Computed values

Within PBEsol, CdSnAs2(11-20) surface (R-3m, no. 166) (film 4.0 angstroms in thickness) is found to have a surface energy σ of 0.41 J m-2.

Te substituting for As in InAl2P2As (P3m1) (1 in 9) was studied in PBEsol, where its theoretical maximum gap around the Fermi energy equals 1.274 eV and its theoretical E_gap (HOMO-LUMO) equals 0.000 eV.

Within PET-MAD-S 1.6 (machine-learned potential), Al3B4N6P (Imm2) is found to have a formation energy of -0.93 eV atom⁻¹.

PbGeF4 (P2_1, no. 4) was studied in r²SCAN+rVV10 (remark: doubtful: it relaxed to a cell whose proportions differ from the given one's by over 8%), where its harmonic mean of the directional hole effective masses equals 3.692 mₑ.

Ti2Cu(1 0 0) surface (I4/mmm, no. 139) (film 4.3 angstroms in thickness) was studied in vdW-DF-C09, where its DOS within ~0.2 eV of E_F equals 1.587 states/eV per atom.

Ti2MoAl (Fm-3m, no. 225) was studied in PBEsol, where its cell parameter a equals 6.285 angstrom, its mass density equals 5.851 g/cm3, its average nearest-neighbor distance ⟨d_NN⟩ equals 2.721 angstrom and its smallest interatomic separation equals 2.721 angstrom.

Within PET-OMat-S (machine-learned potential), Sc5InN6 (C2/m, no. 12) is found to have a bulk modulus B of 187 GPa.

Substitutional S on the N site (SN) in Zr4C3N (R-3m, no. 166) (sublattice concentration 1/4) was studied in MACE-MPA-0 (machine-learned potential), where its substitutional energy equals 0.96 eV.